- ordered In<sub>0.6</sub>Ga<sub>0.2</sub>Al<sub>0.2</sub>P<sub>0.4</sub>As<sub>0.6</sub> [Cm]: r2SCAN volume 25 A^3/atom
- ScNbN<sub>2</sub>Br<sub>2</sub>, sheet: r2SCAN calculated largest energy gap near the Fermi level 1.035 eV, calculated energy of the lowest unoccupied state relative to the highest occupied state 1.035 eV
- Sr<sub>2</sub>TiTaO<sub>6</sub> [P4/mmm], Ta<sub>i</sub>[0] defect, calculated in a cell of 30 atoms: PBE largest atomic shift in the host crystal 0.482 Å
- TaWN<sub>2</sub>(11-20) surface [P3m1], t<sub>film</sub> = 4.5 Å: PBEsol (remark: doubtful: the cells may differ in a second way, such as a distortion that only some of them made, so their differences needn't come from the stated change) D(E) averaged from about 0.2 eV below to about 0.2 eV above E<sub>F</sub> 0.354 states/eV per atom